Relaxed structures from a DFT study of an extra C atom in amorphous W36Si14N50

They can include metastable forms, forms that only their symmetry keeps from distorting, and reference structures, such as a clean host or a free molecule. Many lattices were held, and may come from another functional. Learned potentials proposed many of the starting structures, and made any amorphous part.

A cell of the glass with one added C atom (1 C, 56 N, 16 Si and 40 W atoms), relaxed in r2SCAN:
113
Lattice="10.8911 -0.09 -0.0372 -0.0895 11.0864 0.0678 -0.0329 0.0696 11.2169" pbc="T T T"
W 0.498 10.27 0.063
Si 3.968 3.707 0.174
W 1.008 4.434 0.355
N 1.375 1.02 0.538
W 8.371 6.245 0.517
Si 5.699 0.129 0.794
W 6.029 8.009 0.844
N 10.669 5.783 0.861
N 4.625 6.39 0.938
W 0.053 2.26 1.04
N 4.019 0.086 1.079
N 8.842 2.747 1.208
N 2.636 4.27 1.276
W 0.33 7.931 1.309
N 6.545 9.86 1.319
N 5.204 3.759 1.403
N 6.372 1.415 1.623
Si 9.598 4.433 1.637
W 8.552 9.57 1.687
W 6.215 5.507 1.76
N 2.03 7.538 1.788
N 9.277 7.654 1.852
N 0.082 9.967 2.061
Si 7.896 1.733 2.288
N 8.737 0.292 2.619
W 3.863 7.517 2.553
N 3.38 2.173 2.822
N 5.967 7.303 2.755
W 5.283 2.578 2.891
W 3.746 0.128 2.984
N 0.415 1.827 2.979
W 1.797 3.202 2.968
W 7.897 7.09 3.233
N 3.752 9.223 3.247
Si 0.468 0.061 3.286
N 7.331 2.631 3.623
Si 10.35 4.934 3.727
N 7.937 8.932 3.799
N 6.912 5.32 3.92
N 1.201 4.892 3.982
N 3.921 6.231 4.002
N 1.987 10.994 3.968
N 9.697 6.5 4.209
N 4.819 3.773 4.508
W 8.181 10.654 4.54
N 10.224 10.511 4.585
Si 5.535 11.033 4.626
Si 7.802 3.864 4.712
Si 5.293 5.393 4.684
W 9.823 8.431 4.774
N 0.956 8.282 4.853
N 9.486 4.118 4.968
W 2.352 6.783 5.098
N 2.304 2.651 5.25
W 2.558 9.498 5.227
N 5.235 1.415 5.556
Si 4.065 2.787 5.662
N 3.865 8.04 5.824
N 5.926 9.855 6.027
N 8.012 0.675 6.134
W 1.137 4.334 6.086
W 9.794 5.886 6.181
N 7.174 3.553 6.315
N 5.507 5.943 6.327
Si 6.745 1.897 6.45
N 2.746 5.444 6.537
N 1.101 10.455 6.557
W 9.855 10.636 6.607
W 1.477 1.525 6.699
W 5.691 8.005 6.847
Si 8.395 8.054 6.944
W 0.631 8.427 6.922
W 4.455 10.847 7.166
N 4.198 3.379 7.287
W 7.247 5.461 7.263
C 10.466 1.207 7.582
N 10.546 4.545 7.581
W 7.301 10.258 7.613
W 3.198 8.026 7.73
N 3.047 1.09 7.768
N 6.082 1.072 7.826
W 4.244 5.286 7.922
W 1.435 5.75 8.135
N 10.731 7.054 8.13
W 2.211 10.255 8.284
W 0.232 2.972 8.461
W 2.826 3.037 8.663
W 9.237 5.816 8.873
N 8.133 0.368 9.207
Si 9.879 0.479 9.212
W 9.959 8.82 9.155
N 2.775 6.806 9.31
W 5.097 9.393 9.255
Si 6.652 1.271 9.404
W 7.119 7.614 9.366
N 1.426 4.317 9.738
W 6.644 4.861 9.687
N 7.007 2.776 10.043
N 4.561 4.655 9.958
N 9.995 2.084 10.15
N 8.983 7.342 10.082
W 4.651 6.737 10.152
N 2.289 10.664 10.221
N 5.784 0.091 10.299
N 8.671 4.645 10.378
W 2.451 8.63 10.384
N 3.52 2.332 10.51
N 0.497 8.294 10.586
W 7.493 9.955 10.609
Si 8.574 2.949 10.677
N 4.298 8.705 11.052
N 9.389 9.87 11.121
Si 2.923 0.884 11.159

A cell of the glass after its guest was taken out (56 N, 16 Si and 40 W atoms), relaxed in r2SCAN:
112
Lattice="10.8911 -0.09 -0.0372 -0.0895 11.0864 0.0678 -0.0329 0.0696 11.2169" pbc="T T T"
W 0.519 10.232 0.073
Si 3.992 3.707 0.175
W 1 4.405 0.283
N 1.373 1.011 0.515
W 8.344 6.273 0.524
Si 5.702 0.137 0.832
N 10.662 5.766 0.798
N 4.641 6.389 0.935
W 6.025 8.011 0.851
W 0.046 2.261 0.973
N 4.024 0.089 1.13
N 8.856 2.779 1.173
N 2.629 4.255 1.218
W 0.341 7.902 1.308
N 6.547 9.861 1.338
N 5.217 3.777 1.411
N 6.386 1.436 1.633
Si 9.6 4.457 1.612
W 8.555 9.565 1.696
W 6.215 5.52 1.799
N 2.037 7.5 1.78
N 9.297 7.648 1.862
N 0.114 9.955 2.076
Si 7.922 1.761 2.27
N 8.75 0.307 2.604
W 3.86 7.516 2.564
N 3.41 2.208 2.821
N 5.981 7.32 2.768
N 0.402 1.844 2.927
W 5.299 2.593 2.904
W 1.79 3.211 2.905
W 3.708 0.136 3.031
N 3.691 9.227 3.244
Si 0.437 0.089 3.29
W 7.921 7.109 3.251
N 7.379 2.662 3.613
Si 10.354 4.956 3.708
N 7.931 8.951 3.817
N 1.187 4.823 3.946
N 6.962 5.349 3.977
N 3.965 6.255 4.036
N 1.942 11.066 4.051
N 9.719 6.516 4.279
N 4.874 3.795 4.528
W 8.14 10.686 4.52
N 10.201 10.562 4.601
Si 5.521 11.057 4.638
Si 7.86 3.871 4.722
Si 5.333 5.415 4.716
N 0.981 8.304 4.848
W 9.83 8.488 4.794
N 9.555 4.101 4.966
W 2.423 6.869 5.131
N 2.38 2.641 5.261
W 2.541 9.576 5.294
N 5.251 1.441 5.574
Si 4.1 2.829 5.686
N 3.889 8.124 5.806
W 1.03 4.124 6.044
N 5.944 9.894 6.046
N 8.044 0.723 6.137
W 9.93 5.894 6.227
N 7.217 3.555 6.326
N 2.62 5.333 6.424
N 5.495 5.98 6.372
Si 6.76 1.902 6.467
W 1.583 1.357 6.567
W 9.714 10.562 6.633
N 0.948 10.476 6.693
W 5.702 8.051 6.857
W 0.641 8.422 6.926
Si 8.432 8.092 6.973
W 4.434 10.893 7.181
N 4.217 3.397 7.32
W 7.239 5.416 7.256
N 10.521 4.357 7.605
W 7.286 10.296 7.649
W 3.196 8.048 7.713
N 3.082 1.148 7.824
N 6.087 1.091 7.847
W 4.145 5.351 7.903
W 1.375 5.629 8.036
N 10.741 6.965 8.095
W 0.289 2.683 8.347
W 2.196 10.329 8.333
W 2.877 3.016 8.714
W 9.202 5.883 8.864
Si 9.866 0.463 9.086
N 8.12 0.393 9.246
N 2.769 6.696 9.201
W 9.958 8.814 9.181
W 7.101 7.618 9.347
W 5.092 9.39 9.293
Si 6.637 1.293 9.435
N 1.312 4.16 9.638
W 6.608 4.888 9.648
N 4.519 4.641 9.932
N 7.002 2.807 10.037
N 9.993 2.085 10.104
W 4.584 6.741 10.145
N 8.952 7.386 10.111
N 5.776 0.107 10.332
N 8.638 4.69 10.348
W 2.433 8.578 10.332
N 2.319 10.627 10.279
N 3.561 2.31 10.531
Si 8.586 2.981 10.631
N 0.497 8.257 10.579
W 7.489 9.976 10.625
N 4.28 8.702 11.051
N 9.399 9.922 11.129
Si 2.94 0.867 11.191

A cell of the glass after its guest was taken out (56 N, 16 Si and 40 W atoms), relaxed in r2SCAN:
112
Lattice="10.8911 -0.09 -0.0372 -0.0895 11.0864 0.0678 -0.0329 0.0696 11.2169" pbc="T T T"
W 0.515 10.238 0.073
Si 3.992 3.709 0.184
W 1.008 4.405 0.282
N 1.375 1.009 0.527
W 8.344 6.279 0.519
Si 5.707 0.139 0.834
N 10.673 5.767 0.794
N 4.64 6.396 0.935
W 6.026 8.011 0.85
W 0.057 2.267 0.992
N 4.027 0.089 1.13
N 8.869 2.794 1.179
N 2.632 4.268 1.221
W 0.342 7.908 1.307
N 6.549 9.861 1.338
N 5.221 3.782 1.415
N 6.392 1.439 1.637
Si 9.613 4.473 1.619
W 8.557 9.564 1.693
W 6.212 5.525 1.805
N 2.035 7.509 1.799
N 9.297 7.645 1.856
N 0.114 9.96 2.078
Si 7.931 1.769 2.268
N 8.758 0.312 2.594
W 3.86 7.521 2.571
N 3.411 2.22 2.806
N 5.974 7.325 2.775
N 0.411 1.856 2.944
W 5.305 2.595 2.906
W 1.8 3.225 2.93
W 3.712 0.151 3.031
Si 0.444 0.092 3.296
W 7.918 7.114 3.251
N 3.694 9.235 3.259
N 7.393 2.668 3.613
Si 10.368 4.988 3.714
N 7.928 8.96 3.807
N 1.216 4.89 3.949
N 6.963 5.355 3.99
N 3.943 6.25 4.036
N 1.95 11.076 4.054
N 9.722 6.537 4.276
N 4.88 3.79 4.532
W 8.14 10.695 4.506
N 10.202 10.571 4.606
Si 5.533 11.054 4.631
Si 7.878 3.877 4.719
Si 5.322 5.417 4.717
N 0.96 8.325 4.825
W 9.812 8.501 4.795
N 9.576 4.117 4.967
W 2.331 6.798 5.085
W 2.55 9.523 5.245
N 2.379 2.658 5.258
N 5.258 1.435 5.575
Si 4.104 2.825 5.69
N 3.857 8.074 5.809
N 5.931 9.873 6.037
N 8.049 0.709 6.14
W 1.019 4.134 6.053
W 9.994 5.932 6.243
N 7.237 3.537 6.324
N 5.475 5.966 6.381
W 1.583 1.346 6.55
Si 6.769 1.884 6.466
N 2.615 5.337 6.451
W 9.707 10.551 6.635
N 0.946 10.472 6.693
W 5.684 8.032 6.854
W 0.651 8.421 6.915
Si 8.411 8.07 6.969
W 4.451 10.884 7.179
N 4.226 3.391 7.323
W 7.19 5.355 7.281
N 10.504 4.365 7.625
W 3.174 8.047 7.699
W 7.279 10.28 7.657
N 3.087 1.147 7.795
N 6.095 1.084 7.851
W 4.134 5.338 7.913
W 1.357 5.621 8.055
N 10.744 6.97 8.096
W 0.298 2.674 8.338
W 2.205 10.33 8.32
W 2.883 3.005 8.717
W 9.177 5.869 8.83
Si 9.877 0.47 9.096
N 8.13 0.388 9.246
N 2.75 6.705 9.199
W 9.953 8.809 9.174
W 7.097 7.613 9.335
W 5.093 9.394 9.296
Si 6.65 1.289 9.438
N 1.319 4.146 9.635
W 6.598 4.874 9.642
N 4.516 4.647 9.944
N 10.001 2.091 10.11
N 7.009 2.799 10.051
W 4.566 6.752 10.143
N 8.955 7.373 10.098
N 5.78 0.107 10.334
N 8.638 4.696 10.343
W 2.43 8.587 10.323
N 2.314 10.635 10.268
N 3.56 2.311 10.536
Si 8.595 2.988 10.635
N 0.496 8.263 10.577
W 7.492 9.97 10.622
N 4.274 8.71 11.051
N 9.402 9.91 11.125
Si 2.939 0.866 11.194

A cell of the glass with one added C atom (1 C, 56 N, 16 Si and 40 W atoms), relaxed in r2SCAN:
113
Lattice="10.8911 -0.09 -0.0372 -0.0895 11.0864 0.0678 -0.0329 0.0696 11.2169" pbc="T T T"
Si 2.949 0.768 0
Si 3.947 3.631 0.218
N 9.266 10.22 0.171
W 0.39 10.327 0.167
W 1.006 4.465 0.401
N 1.357 1.054 0.525
Si 5.702 0.135 0.635
W 8.236 6.369 0.56
N 10.67 5.845 0.872
W 5.909 7.93 0.854
N 4.559 6.321 1.006
N 4.056 0.03 1.096
W 0.048 2.269 1.079
N 6.538 9.812 1.129
N 8.827 2.759 1.164
N 2.636 4.227 1.281
N 5.205 3.721 1.413
W 0.295 7.983 1.388
N 6.355 1.371 1.55
N 2.121 7.67 1.537
Si 9.572 4.517 1.577
W 8.394 9.582 1.74
W 6.162 5.479 1.806
N 9.225 7.73 1.925
N 0.169 9.975 2.141
Si 7.871 1.723 2.219
N 8.632 0.253 2.61
W 3.837 7.524 2.638
N 3.367 2.126 2.775
N 5.893 7.274 2.798
W 5.263 2.5 2.879
W 1.754 3.15 2.93
W 3.772 0.102 3.024
N 0.365 1.792 3
W 7.822 7.056 3.298
Si 0.497 0.047 3.355
N 3.723 9.187 3.42
N 7.299 2.542 3.595
Si 10.24 4.926 3.701
N 1.103 4.915 3.848
N 6.849 5.231 3.895
N 7.863 8.914 3.867
N 3.883 6.118 3.974
N 2.003 11.002 4.042
N 9.631 6.478 4.235
W 8.084 10.655 4.55
N 4.83 3.598 4.559
Si 5.23 5.253 4.638
N 10.171 10.475 4.569
Si 7.737 3.769 4.698
W 9.795 8.414 4.764
Si 5.508 11.047 4.768
N 9.39 4.098 4.937
N 0.945 8.195 4.87
W 2.246 6.654 5.045
N 2.37 2.517 5.353
W 2.529 9.613 5.458
Si 4.116 2.676 5.788
W 1.403 4.29 5.793
N 3.6 7.9 5.9
N 5.205 1.268 5.953
N 5.843 9.737 6.064
N 5.484 5.848 6.234
W 9.635 5.85 6.224
N 7.877 0.562 6.259
N 7.144 3.43 6.316
W 9.732 10.721 6.507
N 2.814 5.398 6.567
N 0.942 10.416 6.64
Si 6.717 1.811 6.792
W 5.504 7.856 6.757
W 1.473 1.547 6.87
Si 8.143 7.728 6.886
W 0.524 8.317 6.902
N 0.022 4.669 7.115
W 4.182 10.689 7.101
W 7.134 5.253 7.248
N 10.31 1.412 7.406
N 4.193 3.299 7.392
W 7.327 9.924 7.488
N 2.979 0.949 7.934
W 4.374 5.294 7.946
W 3.091 7.961 7.881
W 1.559 5.611 8.213
N 10.624 6.902 8.157
W 0.217 3.211 8.337
W 1.905 10.176 8.458
W 2.814 2.97 8.69
N 8.134 0.263 8.982
Si 9.756 0.843 8.999
W 8.945 6.152 9.005
Si 6.688 1.265 9.101
W 10.04 8.763 9.089
W 6.59 7.392 9.19
W 4.957 9.329 9.278
N -0.11 10.77 9.334
N 2.377 6.964 9.573
W 6.526 4.644 9.654
N 1.375 4.182 9.778
N 9.955 2.256 9.978
N 7.064 2.691 9.998
N 4.533 4.625 10.037
N 5.86 0.082 10.125
C 8.441 7.819 10.115
W 4.287 6.657 10.231
W 7.607 9.747 10.345
N 8.572 4.775 10.421
N 2.283 10.553 10.398
N 3.543 2.263 10.541
Si 8.578 3.049 10.652
N 0.191 8.338 10.697
W 2.293 8.578 10.704
N 4.24 8.702 11.062

A cell of the glass after its guest was taken out (56 N, 16 Si and 40 W atoms), relaxed in r2SCAN:
112
Lattice="10.8911 -0.09 -0.0372 -0.0895 11.0864 0.0678 -0.0329 0.0696 11.2169" pbc="T T T"
Si 2.893 0.779 0.018
W 0.409 10.24 0.131
Si 3.919 3.675 0.22
W 1.005 4.393 0.422
N 1.284 1.021 0.521
W 8.241 6.389 0.511
Si 5.658 0.185 0.637
N 10.68 5.769 0.898
W 5.978 8 0.853
N 4.595 6.379 0.95
N 4.017 0.057 1.114
W 0.009 2.248 1.147
N 8.816 2.777 1.15
N 6.492 9.894 1.17
N 2.608 4.243 1.331
N 5.181 3.766 1.409
W 0.297 7.924 1.377
N 6.336 1.425 1.533
N 2.14 7.645 1.535
Si 9.524 4.508 1.574
W 6.197 5.507 1.749
W 8.438 9.559 1.665
N 9.208 7.666 1.88
N 0.131 9.916 2.122
Si 7.856 1.733 2.201
N 8.678 0.281 2.538
W 3.85 7.523 2.615
N 3.38 2.136 2.836
N 5.904 7.288 2.772
W 5.258 2.534 2.865
W 3.762 0.086 3.036
N 0.381 1.751 3.032
W 1.754 3.115 3.106
W 7.812 7.106 3.286
N 3.745 9.179 3.415
Si 0.406 11.066 3.415
N 7.308 2.545 3.594
Si 10.208 4.959 3.688
N 1.072 4.99 3.818
N 7.858 8.96 3.82
N 6.841 5.257 3.89
N 3.887 6.139 3.976
N 1.991 10.949 4.053
N 9.583 6.493 4.25
W 8.078 10.709 4.476
N 4.827 3.625 4.57
N 10.177 10.429 4.566
Si 7.73 3.781 4.698
Si 5.232 5.279 4.664
Si 5.522 11.038 4.746
W 9.734 8.418 4.807
N 9.397 4.101 4.94
N 0.904 8.158 4.932
W 2.254 6.663 5.068
N 2.378 2.484 5.315
W 2.51 9.583 5.491
W 1.35 4.269 5.708
Si 4.12 2.659 5.768
N 5.211 1.259 5.928
N 3.622 7.888 5.938
N 5.824 9.732 6.053
N 7.876 0.598 6.216
W 9.626 5.813 6.237
N 7.125 3.462 6.306
N 5.453 5.856 6.289
N 2.788 5.331 6.518
W 9.692 10.755 6.479
N 0.911 10.41 6.671
Si 6.714 1.839 6.771
W 1.466 1.524 6.851
Si 8.155 7.773 6.884
W 5.507 7.89 6.859
W 0.486 8.324 6.955
N 0.053 4.681 7.109
W 4.175 10.694 7.086
W 7.162 5.319 7.241
N 10.316 1.408 7.407
N 4.196 3.238 7.392
W 7.291 9.963 7.468
N 2.977 0.923 7.943
W 4.3 5.194 7.92
W 3.091 7.973 7.923
W 1.599 5.625 8.211
N 10.606 6.909 8.18
W 0.236 3.207 8.329
W 1.877 10.177 8.489
W 2.795 2.943 8.71
N 8.123 0.297 8.976
Si 9.77 0.816 8.998
W 8.973 5.994 8.962
Si 6.667 1.318 9.083
W 9.936 8.671 9.178
W 7.095 7.589 9.346
W 5.035 9.297 9.251
N -0.1 10.707 9.299
N 2.474 6.917 9.61
W 6.536 4.746 9.684
N 1.369 4.204 9.777
N 9.951 2.228 9.986
N 7.027 2.735 9.993
N 4.51 4.629 9.999
N 5.794 0.148 10.108
W 4.527 6.714 10.152
N 2.296 10.531 10.422
N 8.59 4.758 10.453
W 7.491 9.959 10.482
N 3.489 2.284 10.58
Si 8.562 3.032 10.626
N 0.191 8.237 10.686
W 2.325 8.527 10.733
N 4.299 8.691 11.003
N 9.287 10.065 11.202

A cell of the glass after its guest was taken out (56 N, 16 Si and 40 W atoms), relaxed in r2SCAN:
112
Lattice="10.8911 -0.09 -0.0372 -0.0895 11.0864 0.0678 -0.0329 0.0696 11.2169" pbc="T T T"
Si 3.962 3.724 0.137
N 1.356 1.136 0.43
W 0.935 4.511 0.357
W 8.343 6.274 0.548
Si 5.641 0.198 0.634
W 10.859 2.196 0.923
N 10.635 5.887 0.898
W 5.989 8.012 0.859
N 4.591 6.426 0.981
N 3.988 0.098 1.056
N 8.759 2.75 1.14
N 2.604 4.263 1.197
N 6.454 9.911 1.211
W 0.274 8.037 1.318
N 5.156 3.785 1.399
N 2.099 7.744 1.515
N 6.287 1.432 1.557
Si 9.527 4.431 1.597
W 8.421 9.601 1.673
W 6.169 5.519 1.791
N 9.217 7.739 1.868
N 0.035 10.004 2.059
Si 7.819 1.725 2.222
N 8.607 0.277 2.623
W 3.795 7.527 2.654
N 3.32 2.138 2.833
W 1.716 3.162 2.764
N 5.908 7.311 2.782
N 0.356 1.774 2.894
W 5.228 2.582 2.853
W 3.765 0.136 2.997
Si 0.435 0.049 3.293
W 7.855 7.075 3.257
N 3.785 9.233 3.333
N 7.222 2.573 3.58
Si 10.273 4.833 3.688
N 7.901 8.925 3.836
N 1.094 4.646 3.926
N 6.851 5.264 3.895
N 1.97 10.946 3.945
N 3.888 6.142 4.012
N 9.713 6.454 4.104
N 4.833 3.642 4.57
N 10.166 10.481 4.583
W 8.097 10.634 4.574
Si 5.598 0.004 4.678
Si 7.703 3.781 4.687
Si 5.245 5.298 4.666
W 9.803 8.369 4.776
N 9.382 4.002 4.893
N 0.911 8.274 4.9
W 2.366 6.859 5.109
W 2.515 9.535 5.311
N 2.354 2.559 5.42
Si 4.104 2.705 5.78
N 5.236 1.311 5.932
N 3.778 7.99 5.91
W 1.249 4.348 5.968
W 9.559 5.8 6.047
N 5.972 9.767 6.041
N 7.937 0.6 6.262
N 7.13 3.474 6.318
N 5.478 5.891 6.284
N 2.773 5.385 6.514
N 1.027 10.435 6.619
W 9.815 10.695 6.573
W 1.48 1.524 6.814
Si 6.748 1.832 6.794
W 5.623 7.927 6.853
Si 8.38 7.794 7.047
W 0.495 8.365 6.991
W 4.276 10.732 7.074
W 7.138 5.291 7.228
N 4.182 3.319 7.387
N 10.733 4.729 7.36
W 7.353 9.997 7.524
N 10.403 1.226 7.632
N 3.078 0.978 7.856
W 4.314 5.25 7.908
W 3.182 7.979 7.893
W 0.172 3.117 8.335
W 1.588 5.749 8.257
W 2.082 10.175 8.361
N 0.141 7.189 8.566
W 2.757 2.986 8.667
W 9.383 6.013 8.72
N 8.124 0.318 9.067
Si 6.685 1.353 9.11
W 9.944 8.78 9.142
W 5.044 9.347 9.239
Si 9.861 0.61 9.261
W 7.028 7.541 9.416
W 6.634 4.848 9.61
N 2.543 6.98 9.644
N 1.255 4.241 9.73
N 9.943 2.244 10.017
N 7.01 2.79 9.973
N 4.611 4.72 9.996
N 5.757 0.194 10.108
N 8.898 7.355 10.094
W 4.507 6.77 10.181
N 8.655 4.776 10.293
N 2.236 10.643 10.27
N 3.524 2.35 10.484
W 7.399 9.981 10.507
Si 8.544 3.072 10.602
N 0.335 8.541 10.681
W 2.42 8.655 10.671
Si 2.908 0.902 11.133
N 4.322 8.761 11.072
N 9.239 10.04 11.155
W 0.279 10.564 11.268

A cell of the glass after its guest was taken out (56 N, 16 Si and 40 W atoms), relaxed in r2SCAN:
112
Lattice="10.8911 -0.09 -0.0372 -0.0895 11.0864 0.0678 -0.0329 0.0696 11.2169" pbc="T T T"
Si 2.914 0.795 0.001
W 0.541 10.145 0.133
Si 3.921 3.699 0.205
W 0.985 4.394 0.419
W 8.294 6.326 0.45
Si 5.703 0.193 0.631
N 1.31 0.974 0.557
W 6.004 8.024 0.839
N 10.625 5.742 0.872
N 4.594 6.422 0.942
N 4.058 0.083 1.075
W 0.029 2.228 1.138
N 8.829 2.809 1.201
N 6.539 9.907 1.174
N 2.607 4.269 1.318
N 5.177 3.787 1.411
W 0.318 7.871 1.427
N 6.351 1.443 1.547
Si 9.532 4.491 1.643
W 8.491 9.558 1.645
W 6.205 5.536 1.75
N 9.204 7.625 1.834
N 2.023 7.465 1.892
N 0.118 9.894 2.109
Si 7.869 1.746 2.226
N 8.707 0.297 2.51
W 3.852 7.495 2.633
N 3.364 2.157 2.81
N 5.922 7.315 2.768
W 5.267 2.562 2.865
W 3.791 0.123 2.993
N 0.394 1.772 3.039
W 1.771 3.149 3.06
W 7.839 7.117 3.252
N 3.759 9.206 3.36
Si 0.403 11.083 3.378
N 7.317 2.563 3.618
Si 10.273 4.975 3.741
N 7.875 8.973 3.778
N 6.839 5.29 3.941
N 1.138 4.91 3.971
N 3.849 6.149 4.01
N 2.014 10.963 3.967
N 9.647 6.55 4.222
N 10.169 10.446 4.53
W 8.071 10.735 4.456
N 4.824 3.635 4.574
Si 7.753 3.813 4.708
Si 5.204 5.295 4.698
W 9.673 8.459 4.844
Si 5.502 11.056 4.752
N 0.853 8.298 4.864
N 9.419 4.142 4.964
W 2.15 6.701 5.072
N 2.289 2.579 5.302
W 2.497 9.46 5.254
Si 4.038 2.701 5.759
N 3.679 7.92 5.829
N 5.186 1.293 5.936
W 1.093 4.258 6.041
N 5.877 9.711 6.015
N 7.881 0.615 6.203
W 9.872 5.935 6.244
N 7.155 3.456 6.33
N 5.343 5.831 6.367
W 9.733 10.847 6.424
N 2.616 5.412 6.576
N 0.942 10.469 6.627
Si 6.7 1.819 6.771
W 1.394 1.563 6.856
Si 8.095 7.601 6.864
W 5.504 7.884 6.857
W 0.514 8.432 6.926
W 4.266 10.688 7.122
W 6.991 5.19 7.328
N 4.115 3.352 7.356
W 7.365 9.922 7.407
N 10.293 1.358 7.518
N 10.382 4.503 7.528
W 3.033 8.004 7.743
N 3.048 0.948 7.804
W 4.101 5.277 7.977
W 1.287 5.669 8.156
N 10.659 7.037 8.233
W 1.961 10.214 8.422
W 0.162 3.094 8.49
W 2.739 2.943 8.678
W 9.038 5.927 8.872
N 8.127 0.235 8.961
Si 9.769 0.715 9.069
Si 6.693 1.291 9.079
W 5.106 9.335 9.216
N 2.667 6.74 9.298
W 7.137 7.588 9.321
W 10.052 8.664 9.291
N -0.044 10.667 9.339
W 6.557 4.758 9.653
N 1.323 4.25 9.778
N 7.037 2.696 9.994
N 4.528 4.667 10
N 5.841 0.123 10.108
N 9.927 2.101 10.115
W 4.579 6.761 10.136
N 8.613 4.702 10.394
W 2.423 8.522 10.434
N 2.324 10.559 10.37
W 7.539 9.925 10.489
N 3.47 2.313 10.555
Si 8.544 2.996 10.674
N 0.417 8.123 10.707
N 4.304 8.733 11.007
N 9.385 9.929 11.169

A cell of the glass with one added C atom (1 C, 56 N, 16 Si and 40 W atoms), relaxed in r2SCAN:
113
Lattice="11.0828 0.0322 0.0077 0.0315 11.0505 0.2128 0.0073 0.2096 10.8461" pbc="T T T"
N 4.576 8.021 0.182
N 9.299 6.468 0.336
Si 1.71 0.318 0.424
N 4.244 3.999 0.362
Si 1.746 5.984 0.414
Si 4.694 0.424 0.578
N 9.949 1.854 0.848
W 4.109 6.104 0.846
Si 7.672 6.535 0.828
N 3.263 10.568 0.848
W 8.537 3.356 0.878
Si 7.336 9.537 0.896
N 7.174 1.79 0.999
N 1.916 1.974 1.02
N 5.767 10.203 1.265
N 10.248 4.421 1.37
W 5.923 3.441 1.472
N 8.731 10.358 1.491
N 10.586 8.228 1.591
N 0.511 10.699 1.718
N 4.685 1.647 1.834
W 0.518 3.058 1.826
N 7.488 5.037 1.798
N 7.476 8.023 1.803
W 4.231 9.034 1.949
W 3.119 3.25 1.962
N 2.888 7.469 1.958
W 10.741 6.2 2.124
W 8.3 1.056 2.447
W 1.25 8.687 2.552
Si 4.76 5.02 2.973
W 9.323 8.787 2.958
Si 0.169 0.26 3.115
Si 5.599 1.015 3.237
Si 7.949 5.625 3.329
W 2.326 6.011 3.345
N 0.281 1.945 3.407
N 6.64 2.411 3.375
N 6.948 10.861 3.525
C 9.398 6.698 3.572
N 3.083 2.654 3.834
N 4.635 8.634 3.816
N 0.57 5.332 3.921
W 6.808 8.793 3.909
N 9.803 10.545 3.879
N 1.337 10.255 4.066
N 6.902 6.641 4.246
N 1.909 7.92 4.338
N 4.497 0.26 4.381
W 1.309 3.355 4.411
N 8.41 4.469 4.502
W 4.862 6.778 4.536
W 8.167 2.522 4.758
W 3.036 9.501 4.765
N 3.182 5.606 5.154
W 11.016 9.13 5.24
W 10.17 5.342 5.276
W 8.625 7.656 5.291
W 8.285 10.564 5.335
W 3.506 1.768 5.452
N 9.41 1.356 5.702
N 6.915 1.041 5.788
W 7.048 5.233 6.045
N 6.398 9.55 5.963
Si 5.562 11.034 6.023
N 10.425 7.311 6.08
W 5.968 2.976 6.234
N 0.663 4.37 6.282
Si 1.285 1.764 6.416
N 5.657 6.681 6.427
N 3.459 8.988 6.5
W 10.238 2.93 6.745
N 4.026 3.266 6.671
W 4.137 5.302 6.757
N 4.427 0.473 7.016
W 10.619 11.109 6.98
Si 6.409 8.178 7.052
N 0.822 9.603 7.085
W 2.525 10.825 7.352
N 8.641 10.602 7.509
W 8.079 1.522 7.583
N 8.066 8.009 7.612
W 9.313 6.168 7.702
N 6.264 2.527 8.018
N 7.46 5.363 7.959
Si 3.659 8.191 8.014
N 3.396 6.496 8.15
W 1.064 4.06 8.252
W 4.086 1.944 8.397
N 9.972 4.316 8.38
N 5.336 8.428 8.361
Si 8.468 9.342 8.745
N 10.556 6.946 8.914
W 1.017 1.397 8.963
N 2.583 2.951 9.001
N 2.773 9.293 8.994
W 0.795 9.912 9.191
Si 6.277 5.232 9.314
W 3.499 4.832 9.369
W 9.766 2.623 9.515
N 8.544 0.974 9.594
N 9.906 9.47 9.713
N 5.065 1.324 9.927
W 6.95 2.131 9.855
Si 5.92 8.227 9.92
N 1.411 5.003 10.014
N 7.251 9.327 10.042
W 10.505 5.284 10.191
N 6.908 4.038 10.449
N 6.49 6.645 10.393
W 11.004 7.91 10.616
W 2.552 8.681 10.892
W 10.213 11.216 10.879
